We ran DFT (PBEsol) on Sc5Al3N8 [R-3m] (at 12 GPa) and found that its calculated direct band gap is 1.370 eV.

We ran DFT-LDA on a 2D sheet of BiSbSe2Te (+0.75% biaxial strain in its plane) and found that its electron affinity (EA) is 5.04 eV.